According to Hartree-Fock, Sr2Se5S (space group P1) (remark: doubtful: it includes the strain energy of another functional's geometry) has an energy of mixing from SrSe3 and SrS3 in the Pc structure of 10.88 meV/atom.